Computed values

We ran HSE06 on TiNb5C3 (#146) and found that its density of states within about 0.2 eV of the Fermi energy is 0.427 states/eV per atom.
We ran LDA on Ga2Bi2Se5 (P-3m1) and found that its density of states within about 0.2 eV of the Fermi energy is 0.227 states/eV per atom.
When SnHg2ZnTe4 (#160) is calculated with r2SCAN, the density of states within about 0.2 eV of the Fermi energy is 0.248 states/eV per atom.
When CaLaY2Te4 (#10) is calculated with HSE06, the density of states within about 0.2 eV of the Fermi energy is 0.447 states/eV per atom.